Calculated properties

According to optB86b-vdW, a (001) slab of PbO₂ [C2/m, monoclinic] (8.4 Å thick) has an electron affinity of 7.4 eV.